{"formula": "Bi2DyO4Cl", "sg": "P4/mmm", "xc": "r2SCAN+rVV10", "remark": "4f moments left out", "net moment [μB per atom]": 0.00}
{"formula": "CaAgPb", "sg": "P-6m2", "xc": "r²SCAN", "density [g/cm³]": 7.64, "energy above competing phases [meV/atom]": -33, "cohesive energy [eV/atom]": 3.06, "states at Fermi level [per eV per atom]": 0.25}
{"formula": "La2CI2", "sg": "R-3m", "xc": "r2SCAN+rVV10", "net moment [μB per atom]": 0.00}
{"formula": "CsLiP2O6", "sg": "I-42m", "xc": "r²SCAN", "energy of formation [eV per atom]": -2.40}